We ran B3LYP-D4/C-PCM with 12 explicit outer waters on aqueous [ReO3(C3H3O4)(H2O)2] (octahedral, singlet, ligand bound by 1 carboxyl O, protonated at carboxyl O; ligand, in any protonation state: malonate) (remark: a species may have a lower form) and found that its Re–O(ligand carboxyl) bond distance (mean) is 2.125 Å, its mean Re–oxo bond distance is 1.718 Å, its d$_{avg}$(Re–OH₂) is 2.186 Å, its no. of H-bonds donated to outer H₂O is 3 and its number of solute–outer water hydrogen bonds with the solute as acceptor is 5.